DFT results

We ran r²SCAN+rVV10 on Bi4InS7 in Cm and found that its E_f is -0.43 eV/atom.
When 1T-SiTe2 in P-3m1 is calculated with r²SCAN+D4, the total magnetic moment per atom is 0.00 μ_B/atom.
When a (2-1-13) slab of Nb3BN in R-3 is calculated with r²SCAN, the workfunction is 4.62 eV.
When CsPt9AgSiSb2 in Amm2 is calculated with r²SCAN, the G-modulus is 40 GPa and the modulus of elasticity in tension is 103 GPa.
We ran Boltzmann equation in r²SCAN on ScTiSbO6 in P42nm (temperature: 300, grain: 20) and found that its average lattice thermal conductivity at room temperature from the Boltzmann transport equation with r2SCAN is 12.58 W m-1 K-1, its minimum over directions of the lattice thermal conductivity κl at room temperature from r2SCAN Boltzmann transport is 12.43 W m-1 K-1, its κL,max/κL,min at room temperature (r2SCAN, BTE) is 1.04, its mean fractional phonon linewidth at room temperature from r²SCAN Boltzmann transport calculations is 1.72 %, its off-diagonal fraction κOD/κL at room temperature (BTE, r2SCAN) is 5.05 % and its direction-averaged κL (r2SCAN, 300 K, 20 nm grains) is 4.9 W m-1 K-1.
We ran r²SCAN+U on Nb2Mo3O14 in P21/m and found that its ε_inf is 4.96, its wavenumber of the softest optical phonon is 19 cm^-1, its top of the phonon spectrum at Γ with the LO–TO correction applied is 1036 cm^-1, its max. principal BEC of Mo is 9.27 e and its refractive index for light polarised along the slowest principal axis is 2.39.
When a (01-11) slab of ScZrTa2N4 in P-3m1 is calculated with r²SCAN, the specific surface energy is 2.08 J/m2.
When half-Heusler NbCoSb is calculated with r²SCAN, the crystal density is 8.64 g/cc, the formation energy ΔEcp relative to the most competing phases is 159 meV per atom, the atomization energy per atom is 4.76 eV/atom and the electronic density of states at the Fermi level N(EF) is 1.14 per eV per atom. Experimentally, it has a density of 8.853 g/cm³ (half-Heusler, polycrystal, from lattice constant, hot pressed at 1000 C, X-ray density).